When the reaction Si-Si + NH3 → Si-NH2 + H-Si of one molecule with one Si-Si bond in amorphous H12Si108 (a-Si:H, 10 at.% H) (at one 2.48 Å bond picked for a low transition state, with the attacked Si bonded to 1 H and 3 Si, and the leaving Si to 4 Si at angles of 101°, 118° and 126° to the bond) is calculated with rev-vdW-DF2 on r2SCAN+rVV10 geometries (remark: not checked against measurements; a learned potential made the glass; other bonds change too; some cells of the glass have a lower form), the energy of the pre-reaction complex relative to the gas-phase molecule and the bare glass is -1.15 eV.